Calculated properties

Calculations on antimony at the tin position in 1T-SnSe2 (P-3m1) (optimal growth conditions for forming the defect) with r2SCAN+rVV10 with HSE06 band edges yield a ΔE_f(q = +1) with the Fermi energy at the VBM of -0.47 eV, a ΔE_f(q = 0) with the Fermi energy at the VBM of 0.29 eV and a ΔE_f(q = -1) with the Fermi energy at the VBM of 1.33 eV.